r²SCAN+rVV10 on r²SCAN geometries predicts that one impact of a neutral 50 eV Ar atom on amorphous SiO2 with 4.1 Si-CH3 per nm² (incident along the normal, on a line that passes 0.98 Å from H 1.2 Å above the top and 1.54 Å from H 1.4 Å above the top, slab at 0 K, at the moment of the greatest force on the projectile) (remark: not checked against measurements; one trajectory, not a mean; a learned potential made the glass) has a potential energy with respect to the substrate at rest and the projectile at infinite separation of 10.23 eV. r²SCAN+rVV10 on r²SCAN geometries gives one impact of a neutral 5 eV F atom on F/Si(100) at a coverage of 13.5 atoms/nm² (starting from the clean p(2×2) buckled-dimer surface) (along the surface normal, aiming point 0.1 Å from the uppermost Si atom, trajectory missing F 0.8 Å above the top by 1.30 Å and F 0.6 Å above the top by 1.50 Å, 0 K slab, at the instant of maximum force on the projectile) (remark: not checked against measurements; one trajectory, not a mean) a potential energy with respect to the substrate at rest and the projectile at infinite separation of 0.42 eV.